yttrium cobalt fluoride (Y₂CoF₈) in C2/m was studied in r²SCAN+U, where its energy offset ΔE to the next same-spin valence band equals 0.20 eV and its energy separation between the spin-up and spin-down valence-band maxima equals 0.86 eV.